Calculations on ZrTiFe in Imma with r2SCAN yield a DOS(E$_{F}$) of 0.53 per eV per atom. Calculations on AlMnV in #107 with r2SCAN yield a magnetization M of 0.00 μB/atom. Calculations on Ti$_{6}$GeBi$_{2}$ in #189 with r2SCAN yield a d$_{NN}$(Ti–Ge) of 2.53 Å and a d$_{NN}$(Ti–Bi) of 2.82 Å. With GW (G0W0@r2SCAN), we obtain for GaZn$_{2}$PN$_{4}$ in #82 a theoretical E$_{g}$^dir of 4.68 eV, a quasiparticle weight at the valence band maximum of 0.79, a quasiparticle weight at the conduction band minimum of 0.82, a theoretical E$_{g}$^SOC of 4.13 eV and a theoretical SOC-corrected minimum direct gap of 4.67 eV.